Simulation summary

HfSiTe (P4/nmm, no. 129) was studied in r2SCAN+rVV10, where its net spin moment equals 0.00 Bohr magnetons per atom.
Ba2CuSn3 (Fmmm) was studied in r2SCAN+rVV10, where its net spin moment equals 0.00 Bohr magnetons per atom.
AgAlMg2S4 (I-42m, no. 121) was studied in HSE06+D3, where its net spin moment equals 0.00 Bohr magnetons per atom.
Within r2SCAN+U+rVV10, TlMn2Cl6 (P-31m) is found to have a net spin moment of 0.00 Bohr magnetons per atom.
Within DFT-r2SCAN, Ca3MgAl8 (R3m) is found to have a net spin moment of 0.00 Bohr magnetons per atom.
Within DFT-r2SCAN, Cu2Rb2SnTe4 (C2/c, no. 15) is found to have a net spin moment of 0.00 Bohr magnetons per atom.
Within DFT-r2SCAN, As4Be2GeSn (I-4, no. 82) is found to have a net spin moment of 0.00 Bohr magnetons per atom.
Within r2SCAN+rVV10, AgRhS2 (P21/m, no. 11) is found to have a net spin moment of 0.00 Bohr magnetons per atom.
Ag2PPd6 (Fm-3m, no. 225) was studied in DFT-r2SCAN, where its net spin moment equals 0.00 Bohr magnetons per atom.
tetragonal SiS2 (I-42d) was studied in DFT-r2SCAN, where its net spin moment equals 0.00 Bohr magnetons per atom.
Within DFT-HSE06, AsBePSi (Cc, no. 9) is found to have a net spin moment of 0.00 Bohr magnetons per atom.
Within HSE06+D3, CuIn2PSe2 (I-4m2) is found to have a net spin moment of 0.00 Bohr magnetons per atom.
Within DFT-r2SCAN, AlO6Sm3 (Cmc21, no. 36) (remark: 4f moments left out) is found to have a net spin moment of 0.00 Bohr magnetons per atom.
Within r2SCAN+rVV10, HfSn2 (P6/mmm) is found to have a net spin moment of 0.00 Bohr magnetons per atom.
BiGeTe3 (R3m, no. 160) was studied in r2SCAN+rVV10, where its net spin moment equals 0.00 Bohr magnetons per atom.
Within DFT-HSE06, NaNbS2 (P63/mmc) is found to have a net spin moment of 0.00 Bohr magnetons per atom.